## Ca2NbMoO6 (P2_1/c), at 300 K
r2SCAN+U results
third- to second-order force ratio F3/F2 in percent at classical thermal displacements: 15
4ph percentage of the scattering rate of heat-carrying modes: 10
percentage contribution of tunneling to thermal conductivity: 10